{"compound": "Al(N(CH3)2)2F adsorbed on Al-terminated Ni2Al3(10-11)", "method": "detailed balance with unit sticking on RPBE//rev-vdW-DF2", "remark": "the same calculation in rev-vdW-DF2 missed its lab check on binding energies", "desorption rate constant at 200 °C, log10(k/s⁻¹)": 0.3, "desorption rate constant at 300 °C, log10(k/s⁻¹)": 3.7, "desorption rate constant at 400 °C, log10(k/s⁻¹)": 6.0}